First-principles data

## Sm<sub>3</sub>Mg<sub>2</sub>In [P-3m1, trigonal]
DFT (r2SCAN) results
ρ: 6.03 g cm⁻³
decomposition energy (negative if stable): 4 meV atom⁻¹
DOS at E<sub>F</sub>: 1.05 per eV per atom

## CaGa<sub>2</sub>Si<sub>2</sub>O<sub>8</sub> [P-1, triclinic]
r2SCAN+rVV10 results
ρ: 3.55 g cm⁻³
decomposition energy (negative if stable): 40 meV atom⁻¹
atomization energy per atom: 5.92 eV/atom

## CsLiBrCl [Cmcm, orthorhombic]
r2SCAN+rVV10 results
ρ: 3.43 g cm⁻³
decomposition energy (negative if stable): 14 meV atom⁻¹
atomization energy per atom: 3.38 eV/atom

## rock-salt ZnS [Fm-3m]
DFT (r2SCAN) results
ρ: 4.99 g cm⁻³
decomposition energy (negative if stable): 311 meV atom⁻¹
atomization energy per atom: 2.88 eV/atom
lab value: ZnS (β, F-43m): cohesive energy = 3.17 eV per atom (298 K); ZnS (β, hexagonal 6mm, P63mc): density = 4.1 g/cm³ (single crystal)

## SrTi<sub>2</sub>As<sub>2</sub>O [P4/mmm, tetragonal]
DFT (r2SCAN) results
ρ: 5.05 g cm⁻³
decomposition energy (negative if stable): 33 meV atom⁻¹
atomization energy per atom: 5.05 eV/atom
DOS at E<sub>F</sub>: 0.33 per eV per atom

## MgCdSn<sub>2</sub>As<sub>4</sub> [I-4, tetragonal]
r2SCAN+rVV10 results
ρ: 5.06 g cm⁻³
decomposition energy (negative if stable): 0 meV atom⁻¹
atomization energy per atom: 3.08 eV/atom

## diopside (calcium magnesium metasilicate)
DFT (r2SCAN) results
ρ: 3.27 g cm⁻³
decomposition energy (negative if stable): -16 meV atom⁻¹
atomization energy per atom: 6.21 eV/atom
lab value: density = 3.277 g/cm³ (diopside, single crystal, 298 K, X-ray density)

## Ba<sub>3</sub>TaNb<sub>4</sub>O<sub>15</sub> [P4/mbm, tetragonal]
DFT (r2SCAN) results
ρ: 6.28 g cm⁻³
decomposition energy (negative if stable): 0 meV atom⁻¹
atomization energy per atom: 6.74 eV/atom
DOS at E<sub>F</sub>: 0.08 per eV per atom